First-principles data

Calculations on NH₄MnAs₃S₆ (space group R3, no. 146) with r²SCAN yield a mass density of 2.96 g/cc, a decomposition energy (negative if stable) of -18 meV atom⁻¹ and a cohesion energy of 3.29 eV/atom. Calculations on cesium aluminum molybdate (space group P3̄m1, no. 164) with r²SCAN yield a mass density of 3.66 g/cc, a decomposition energy (negative if stable) of -21 meV atom⁻¹ and a cohesion energy of 5.64 eV/atom. Calculations on NiLaCaO₄ (space group I4mm, no. 107) with r²SCAN yield a mean atomic volume of 12.3 Å³ per atom. With r2SCAN+rVV10, we obtain for inverse spinel copper ferrite (space group Imma, no. 74) a formation energy per atom of -1.44 eV/atom. When CuFe2O4 (phase not stated) is measured, the formation enthalpy is -230.69 kcal/mol (single crystal, 298 K).